DFT results

1. clean AlN(10-10) slab, reacted H2 (split into H (on N) and H (on Al)), adsorbed at an areal density of 1.08/nm²: r2SCAN on r2SCAN+rVV10 geometries (remark: other products may be lower) shift of the vacuum level by the adsorbate (relative to the adsorbate-free surface) 0.19 eV
2. TiN (100), bare, reaction [CH3O]* + Ru(EtCp)(dmpd) → dmpd* + [CH3O]Ru(EtCp) (Ru(EtCp)(dmpd) = (2,4-dimethylpentadienyl)(ethylcyclopentadienyl)ruthenium) at a full inhibitor layer of trimethoxy(propyl)silane (bound by Si(nPr)(OMe)3 → SiC5H13O2* + CH3O*; 1.7 per nm²), less one molecule per cell,, 1.78 nm² slab cell, gas phase at 10 Pa: transition-state theory on optB88-vdW//r2SCAN+rVV10 (remark: not checked against measurements; from a constrained structure, not a true saddle; its electronic state is in doubt; with estimated vibrations) Arrhenius activation energy of the reaction from the adsorbed state (250 °C) 2.23 eV, log10 of the rate constant of the reaction from the adsorbed state in s⁻¹ (250 °C) -7.9, log10 of the reaction probability per collision (250 °C) -19.1
3. lone indium atom on a free-standing one-layer 1H-MoSe2 membrane with one vacant Se column (two Se atoms missing), at the site where it adsorbs: r2SCAN+rVV10 (remark: this method missed its lab check) distance from the sheet's mid-plane 2.92 Å
4. amorphous Ga-Zn-O with Ga:Zn = 1:5, O atom (bonded to 4 Zn; 2.89 Å from the defect) at interstitial H (charge -1; as H on metal; nearest metals Zn at 1.6 Å, Zn at 2.7 Å, Zn at 2.8 Å, Zn at 3.0 Å and Zn at 3.2 Å): HSE06 on r2SCAN geometries (remark: such values missed their lab check; a learned potential made the glass; usually not the lowest form at this charge; includes a lasting rearrangement of the glass) quadrupole coupling C_Q of ¹⁷O 2.78 MHz
5. titanium diboride (space group P6/mmm, #191), silicon dopant on a titanium site: r2SCAN Bader charge of Si 1.48 e, magnetic moment of Si 0.0 μB, relaxation volume -2.2 Å³, shortest Si-B distance 2.37 Å, shortest Si-Ti distance 3.01 Å
6. surface reaction WCl5_ads + Si_ads → WCl4_ads + SiCl_ads on Si-terminated tetragonal WSi2(112): harmonic transition-state theory on r2SCAN+rVV10//rev-vdW-DF2 (remark: the same calculation in rev-vdW-DF2 missed its lab check on barriers; a lower path, on which other bonds change too, may exist; a reactant or product has no intact minimum) log10 of the forward rate constant in s⁻¹ (200 °C, per site at unit coverages) 1.7, log10 of the forward rate constant in s⁻¹ (300 °C, per site at unit coverages) 3.6, log10 of the forward rate constant in s⁻¹ (400 °C, per site at unit coverages) 5.0
7. B in place of one Si atom 4.4 Å below the Co/Si-terminated CoSi(100) surface: rev-vdW-DF2 (remark: this method missed its lab check on pure metals; the clean slab may be magnetic) substitution energy (B taken from gaseous BH3 minus 3/2 H2, Si returned to solid Si) 0.39 eV
8. copper (space group Fm-3m, #225), (111) cleavage through a layer of substitutional Rh on Cu sites, Rh areal density 4.52 nm⁻², i.e. 1 per 4 in-plane primitive cells, uncharged cell, interlayer spacing 2.06 Å at the cut: PBEsol on rescaled r2SCAN geometries (remark: not checked against measurements) relaxed work of separation (both faces together) 3.45 J/m²
9. α-cristobalite SiO2(101) surface with 4.9 single silanol groups per nm², I atom (in HfI3; bonded to Hf; accepting an H bond from O; one of 3 alike) of the adsorbed product of the step O-H* + HfI4 → O-HfI3* + HI, adsorbed at an areal density of 0.61/nm²: r2SCAN ΔSCF on r2SCAN+rVV10 geometries (remark: its lab check passed, but had no case like this; the product may have lower forms) core-level I 3d5/2 binding energy (from the vacuum level of the adsorbate-free surface, calibrated to one measured line) 625.30 eV
10. amorphous mixed oxide of indium, gallium and zinc in the atomic proportions 3:2:1, O atom (bonded to 2 In and 2 Ga; 3.33 Å from the defect) at an O vacancy (charge 0; the missing O was bonded to 2 In and 1 Zn; nearest metals In at 1.6 Å, In at 2.3 Å, Ga at 2.8 Å, Zn at 2.9 Å and Ga at 3.4 Å): r2SCAN (remark: not checked against measurements; a learned potential made the glass; with the core hole its sign may differ) initial-state O 1s binding-energy shift (relative to its element's mean in the defect-free film) 0.29 eV, initial-state O 1s binding-energy shift (relative to the same atom without the defect) -0.06 eV
11. amorphous In-Ga-Zn oxide (In:Ga:Zn = 2:1:1), 11 O atoms (those within 4 Å of the defect) at interstitial H (charge -1; as H on metal; nearest metals In at 1.8 Å, Zn at 1.9 Å, Zn at 1.9 Å, Zn at 2.3 Å and Ga at 3.2 Å): r2SCAN (remark: not checked against measurements; a learned potential made the glass; usually not the lowest form at this charge; without the cell's charged background, about 0.2 eV higher per unit of positive charge) mean initial-state O 1s binding-energy shift (relative to the same atoms without the defect) -0.13 eV
12. reaction Co(acac)2(g) + 3 AlH(CH3)2(g) → CoAl(s) + 2 AlH2(CH3)(g) + 2 CH2CCHCCH(g) + 4 CO(g) + 17/2 H2(g), acac: acetylacetonate: optB88-vdW//rev-vdW-DF2 (remark: this method missed its lab check, putting depositions too far uphill) electronic reaction energy 14.80 eV, reaction free energy with each gas at 1 bar (200 °C) 4.57 eV, reaction free energy with each gas at 1 bar (300 °C) 2.88 eV, reaction free energy with each gas at 1 bar (400 °C) 1.18 eV
13. the gas-phase dissociative electron attachment e⁻ + ZrMeF3 → ZrMeF2⁻ + F: ωB97M-V//ωB97X-D3(BJ) (remark: not checked against measurements) thermochemical threshold energy at 0 K 6.06 eV
14. Si vacancy with added 3 H near the interface of SiO2 on Si(001) (model 3), at a depth of 3.4 Å in the Si from interface 1: TASK (remark: one site in one model; shallow levels aren't counted) stable charge with the Fermi level at the VBM of Si 0.00 e, stable charge with the Fermi level at the CBM of Si -1 e
15. wurtzite GaN with Er on 33.3% of the cation sites, stress-free, one quasi-random Ga32Er16N48 cell: r2SCAN (remark: the same calculation in r2SCAN+rVV10 missed its lab check) optical permittivity perpendicular to c 5.92, optical permittivity along c 6.01
16. polar Pca2₁ phase of Hf0.5Zr0.5O2 with 9.38 cat.% Ga and 9.38 cat.% V, zero stress, single Hf13Zr13Ga3V3O64 SQS, single domain, axis 1 ∥ long axis, axis 3 ∥ P (fluorite reference): r2SCAN+rVV10 clamped-ion piezoelectric constant e33 0.51 C/m², internal-strain part of the piezoelectric constant e33 -1.94 C/m², clamped-ion elastic constant C33 443 GPa
17. I atom loss from gaseous NH2I to form NH2: r2SCAN-D4//ωB97X-D3(BJ) (remark: not checked against measurements) bond dissociation energy at 0 K 1.71 eV
18. amorphous mixed oxide of indium, gallium and zinc in the atomic proportions 4:2:3, O atom (bonded to 1 In and 2 Ga; 3.56 Å from the defect) at an O vacancy holding one H (charge -1; as H on metal; the missing O was bonded to 3 In; nearest metals In at 1.7 Å, In at 2.1 Å, In at 2.3 Å, Ga at 3.0 Å and Zn at 3.1 Å): r2SCAN (remark: not checked against measurements; a learned potential made the glass; it may ionize in a larger cell; metals trap two of the electrons, and in HSE06 such forms are almost never as stable as charge +1; without the cell's charged background, about 0.2 eV higher per unit of positive charge; with the core hole its sign may differ) initial-state O 1s binding-energy shift (relative to its element's mean in the defect-free film) 0.17 eV, initial-state O 1s binding-energy shift (relative to the same atom without the defect) -0.05 eV
19. aluminum (space group Fm-3m, #225), freestanding (111) thin film (t = 0.92 nm), 4 ML thick: PBEsol on rescaled r2SCAN geometries density of states at the Fermi level 0.493 states/(eV atom)
20. surface dissociation step CH3NCH* + * → CH2NCH* + H* on Al/Ir-terminated IrAl(110): RPBE//rev-vdW-DF2 activation barrier from the adsorbed reactant 1.24 eV
21. amorphous In2O3, O atom (bonded to 4 In at 2.10 to 2.22 Å), defect-free, quenched sample 2: r2SCAN with semicore states (remark: such values missed their lab check; a learned potential made the glass) quadrupole coupling C_Q of ¹⁷O -0.89 MHz
22. gas-phase reaction W(CO)5(N2) → W(CO)4(N2) + CO: a collision-limit estimate on ωB97M(2)//PBE0-D3(BJ) (remark: not checked against measurements) log10 of an upper bound on the high-pressure rate constant in s⁻¹ (200 °C) -2.4, log10 of an upper bound on the high-pressure rate constant in s⁻¹ (300 °C) 1.3, log10 of an upper bound on the high-pressure rate constant in s⁻¹ (400 °C) 3.8
23. copper dialuminide (space group I4/mcm, #140), nickel dopant on a copper site: r2SCAN Bader charge of Ni -2.90 e, magnetic moment of Ni 0.0 μB, relaxation volume -2.7 Å³, shortest Ni-Cu distance 2.42 Å, shortest Ni-Al distance 2.50 Å
24. thermal ALD of Al3Sc on Al/Sc-terminated Al3Sc(111) from Sc(N(CH3)2)3, then Al(C2H5)3, doses: 10 Pa for 2 s then 100 Pa for 10 s, with 5 s purges: a mean-field microkinetic model on optB88-vdW//rev-vdW-DF2 (worse than guessing on published processes) (remark: this model missed its lab check; growth from the precursor alone may be false; the model has no sink for the precursor's carbon, so any that stays limits growth; saturation is unsure, as dense layers rebuild the surface; no growth of Al3Sc, with solid ScN favoured; that may be false, as this functional puts deposition too far uphill; the co-reactant alone keeps depositing its own metal; not yet steady) net Al growth per cycle (100 °C) 0.0054 atoms/nm², net Sc growth per cycle (100 °C) 0.00 atoms/nm²